DFT results

compound  case  theory  remark  maximum energy along the proposed path relative to the separately adsorbed products [eV]
SiH₂I₂* dissociation into SiH₂I* and I* on Si-terminated NbSi₂(10-12) with 16.9 preadsorbed Nb atoms per nm²  1.53 nm² cell  optB88-vdW//rev-vdW-DF2  the same calculation in rev-vdW-DF2 missed its lab check on clean surfaces' barriers; the surface itself rearranges; the layer rearranges into a lower form than its reference; an adsorbed state may be short-lived; the layer has a lower arrangement that the search missed; the layer is metastable; no saddle, as the path falls straight to the products; a reactant or product has no intact minimum; further bonds break past the saddle  3.42
Al(CH₃)₂* dissociation to Al(CH₃)* and CH₃* on Al–Co-terminated CoAl(110) with an adlayer of 14.3 Al atoms nm⁻²  0.91 nm² cell  optB88-vdW//rev-vdW-DF2  the same calculation in rev-vdW-DF2 missed its lab check on clean surfaces' barriers; no saddle, as the path falls straight to the products  0.92